DFT results

* dissociation of adsorbed Ir(CH2CHCH2)(CO)3 into adsorbed Ir(CH2CHCH)(CO)3 and H on CO-precovered Ir(111) (5.6 CO per nm²), cell cross-section 1.61 nm^2: harmonic transition-state theory on rev-vdW-DF2 (remark: this method missed its lab check on clean surfaces' barriers; the barrier may be far too high, as the path may not begin at the reactant's lowest pose; may be too fast, as any rise to the separated fragments isn't counted) log10 of the reactive uptake coefficient at 300 °C, excluding site blocking by the layer 0.0
* CH3CH2I(ad) → CH2CH2I(ad) + H(ad) on EtCp/Rh(111) (EtCp precoverage 1.9 × 10¹⁴ cm⁻²), cell cross-section 1.57 nm^2: harmonic transition-state theory on optB88-vdW//rev-vdW-DF2 (remark: the same calculation in rev-vdW-DF2 missed its lab check on clean surfaces' barriers; the barrier may be too high, as the path starts above the reactants' lowest state; any barrier to entering the layer is left out; only an estimate, as no saddle converged; may be too fast, as any rise to the separated fragments isn't counted; a reactant or product has no intact minimum; further bonds break past the saddle) log10 of the reactive uptake coefficient at 300 °C, excluding site blocking by the layer -2.3
* reaction Mo(CH2CHCH2)Cp(CO)2* → Mo(CH2CHCH2)Cp(CO)* + CO* on Mo(110) precovered with 9.1 CO per nm², cell cross-section 1.75 nm^2: harmonic transition-state theory on optB88-vdW//rev-vdW-DF2 (remark: the same calculation in rev-vdW-DF2 missed its lab check on clean surfaces' barriers; any barrier to entering the layer is left out; may be too fast, as any rise to the separated fragments isn't counted) log10 of the reactive uptake coefficient at 300 °C, excluding site blocking by the layer 0.0
* reaction Ru(Me-amd)2(CO)2* → Ru(Me-amd)(CO)2* + Me-amd* on Ru(0001) precovered with 15.7 Zn per nm², 1.59 nm² cell, Me-amd: N,N'-dimethylacetamidinate: harmonic transition-state theory on RPBE//rev-vdW-DF2 (remark: DFT didn't follow the whole path; may be too fast, as any rise to the separated fragments isn't counted) log₁₀ of the surface reaction probability per collision from the gas phase at 300 °C -25.0